Calculated properties

Formula; Symmetry; Functional; Result
ScAlN2; P4/mmm; LDA; "GH 187.4 GPa; modulus of elasticity (Hill average) 445.6 GPa; elastic stiffness constant C11 511.5 GPa; elastic stiffness constant C12 68.38 GPa; elastic stiffness constant C13 140.1 GPa"
HfTiN2; P3m1; MACE-MPA-0 (machine-learned potential); "GH 144.1 GPa; modulus of elasticity (Hill average) 365.7 GPa; elastic stiffness constant C11 455.4 GPa; elastic stiffness constant C12 164.0 GPa; elastic stiffness constant C13 176.4 GPa; elastic stiffness constant C33 427.4 GPa"